Computed values

ordered Sn0.5Si0.5O2 (#113) by PBE -> calculated Eg^dir 1.221 eV
Nb8CN7 (#164) by PW91 -> DOS within ~0.4 eV of EF 0.278 states/eV per atom
MgP2O6 (C2/m) by LDA -> polycrystalline transverse sound velocity 4.097 km/s, Debye temperature from elastic constants 607.1 K
(11-20)-oriented Ti2AlN MAX phase surface, 4.5 Å thick by PBE -> DOS within ~0.2 eV of EF 0.614 states/eV per atom
Fe3Sn, slab cut parallel to the (0001) plane, around 8 Å in thickness by PW91 -> DOS within ~0.2 eV of EF 0.696 states/eV per atom, spin polarization around the Fermi energy -24.65 %, largest atomic spin magnetic moment 2.356 Bohr magnetons
BiSbSeTe2 (#160), 2D sheet, 3L by PBE+D3(BJ) (remark: doubtful) -> electron affinity χ 4.21 eV
(11-20)-oriented ordered NiP0.5As0.5 surface (#187), 7.0 Å thick by PBE (remark: doubtful: it includes the strain energy of another functional's geometry) -> surface energy γ 0.66 J/m²
ordered W0.5Mo0.5Se2 (#12), 2D sheet, 1L by PBE+D3(BJ) -> ionization potential 5.17 eV
ordered Sc0.6Al0.4N (#12) by SevenNet-0+D3(BJ) (machine-learned potential) -> compression modulus 271 GPa
(11-20)-oriented ordered Mg0.5Zn0.5S0.5Se0.5 surface (#156), 6.0 Å thick by LDA -> electron affinity χ 3.70 eV
LaY2ScO6 (#146) by PW91 (remark: doubtful: it includes the strain energy of another functional's geometry) -> E_mix (ref. Y3ScO6 and La3ScO6, both R3) -7.059 meV/atom
PtSeTe (P-3m1), Rh substituting for Pt (next to 6 Te), 1 in 8 by LDA -> DOS within ~0.4 eV of EF 0.391 states/eV per atom
(11-20)-oriented AgAl surface (#166), 5.9 Å thick by PW91 -> DOS within ~0.2 eV of EF 0.316 states/eV per atom
Li5In4, slab cut parallel to the (0001) plane, slab thickness ca. 9 Å, Miller indices {111} referred to the underlying cubic lattice by r2SCAN -> DOS within ~0.2 eV of EF 0.245 states/eV per atom
MgTi2O4 (#141) by r2SCAN -> DOS within ~0.4 eV of EF 0.581 states/eV per atom
(11-20)-oriented RhCo surface (#166), 6.5 Å thick by PBE -> DOS within ~0.2 eV of EF 1.455 states/eV per atom, spin polarization around the Fermi energy -22.96 %, largest atomic spin magnetic moment 1.946 Bohr magnetons
Ag2CeYSe4 (#12), neutral Ce vacancy, 32-site supercell, all Δμ = 0 relative to the elemental phases by PBEsol -> E_form 3.14 eV
(111)-oriented cubic lead fluoride surface, 13.8 Å thick by LDA -> ionization potential 7.09 eV
ScInO3 (P63/mmc), neutral Sc-on-In antisite, 30-atom cell, from the pure elements by MACE-MPA-0 (machine-learned potential) -> E_form -4.56 eV
(001)-oriented TiNiSi2 surface (#59), 14.5 Å thick by r2SCAN -> DOS within ~0.2 eV of EF 0.513 states/eV per atom
RuCu2Al6 (#164), neutral Al-on-Ru antisite defect, 36-site supercell, all Δμ = 0 relative to the elemental phases by PET-MAD-S 1.6 (machine-learned potential) -> E_form 1.52 eV
Al4Sb3As (P-43m), Zn substituting for Al, 1 in 16 by RPBE (remark: doubtful: it includes the strain energy of another functional's geometry) -> substitution energy E_sub 0.66 eV
B1 scandium nitride by PBE -> DOS within ~0.2 eV of EF 0.025 states/eV per atom
ordered Zr0.5Ti0.5Pt3 (#194), Sc atom occupying a Ti lattice site, 1 in every 4 substituted by PBEsol -> unit cell dimension a 5.593 Å, lattice constant c 9.120 Å, ⟨dNN⟩ (dopant site, 12-fold coordination) 2.820 Å, change in average atomic volume 0.523 %